At the PBEsol ΔSCF on r2SCAN+rVV10 geometries level, a surface O atom (bonded to H and Hf, and to Al of the adsorbate; donating an H bond to O; level with the adsorbate-free surface's top heavy atom) beside reacted Al(NMe2)3 (turned into C6H19AlN3 (with H from the slab, on Hf and O)) on amorphous HfO2 with 6.7 OH per nm² (coverage 0.84 per nm²) (remark: its lab check passed, but had no case like this; one small patch, and a learned potential made the glass; other products may be lower) shows an E$_B$(O 1s) (adsorbate-free surface E$_{vac}$ = 0, calibrated to one experimental line) of 536.40 eV and an O 1s chemical shift referenced to the substrate's own O 1s line of 1.89 eV.